DFT results

crystal  symmetry  case  method  remark  result
Sr<sub>2</sub>Cd<sub>4</sub>AlInSi<sub>2</sub>  C2  at 1.5 GPa  HSE  -  density of electronic states g(E) within roughly 0.2 eV on either side of the Fermi level 0.189 states/eV per atom
LuScZnIn  I4/mmm  -  HISS+SOC  -  density of electronic states g(E) within roughly 0.2 eV on either side of the Fermi level 0.480 states/eV per atom
InGa  Fd-3m  -  HSE  -  density of electronic states g(E) within roughly 0.2 eV on either side of the Fermi level 0.350 states/eV per atom
Nb2WVC4  Cm  -  GGA-PBEsol  -  density of electronic states g(E) within roughly 0.2 eV on either side of the Fermi level 0.666 states/eV per atom; polycrystalline shear modulus in the Voigt-Reuss-Hill approximation 153.1 GPa; Young's modulus (Voigt–Reuss–Hill average) 394.7 GPa; Poisson's ratio ν<sub>H</sub> in the Hill approximation 0.289; longitudinal wave velocity of the polycrystalline aggregate 7.469 km/s; polycrystalline transverse sound velocity 4.070 km/s
ZrGeSb  P4/nmm  -  HSE  -  density of electronic states g(E) within roughly 0.2 eV on either side of the Fermi level 0.287 states/eV per atom
YAg2Si2  I4/mmm  -  optB88-vdW  -  density of electronic states g(E) within roughly 0.2 eV on either side of the Fermi level 0.213 states/eV per atom
RuIn<sub>2</sub>  Fddd  at 3 GPa  r2SCAN+SOC  -  density of electronic states g(E) within roughly 0.2 eV on either side of the Fermi level 0.114 states/eV per atom
Sr<sub>2</sub>IrNi  R3m  -  PBEsol+SOC  -  density of electronic states g(E) within roughly 0.2 eV on either side of the Fermi level 1.155 states/eV per atom
Mo<sub>2</sub>MnS<sub>2</sub>Se<sub>4</sub>  P3m1  -  r²SCAN  not the ground state  density of electronic states g(E) within roughly 0.2 eV on either side of the Fermi level 0.192 states/eV per atom; spin polarization near the Fermi level 87.85 %; largest on-site spin moment 3.332 μ_B
RhCu3  Cmmm  -  rSCAN  -  density of electronic states g(E) within roughly 0.2 eV on either side of the Fermi level 0.684 states/eV per atom; avg. Fermi velocity v<sub>F</sub> 4.047 10⁵ m/s
CaPd<sub>2</sub>PSi  I4mm  -  r2SCAN+rVV10  -  density of electronic states g(E) within roughly 0.2 eV on either side of the Fermi level 0.412 states/eV per atom
IrCuZnAl  I-4m2  on the lattice of IrCuZnGa  DFT-LDA  -  density of electronic states g(E) within roughly 0.2 eV on either side of the Fermi level 0.297 states/eV per atom; avg. Fermi velocity v<sub>F</sub> 7.301 10⁵ m/s